Computed values

1. SiH2(NEt2)2 adsorbed on hydroxylated wurtzite ZnO(0001), with 5.6 bridging OH per nm², 0.69 intact molecules per nm²: r²SCAN+rVV10 (remark: the slab has an unscreened polarization field; a bond of the surface opens) shortest bond from adsorbate N to surface Zn 2.11 angstrom, shortest bond from adsorbate H to surface Zn 1.79 angstrom, shortest bond from adsorbate Si to surface O 1.62 angstrom, largest change in silicon-nitrogen bond length on adsorption 0.299 angstrom, largest change in silicon-hydrogen bond length on adsorption 0.080 angstrom, largest change in carbon-nitrogen bond length on adsorption 0.026 angstrom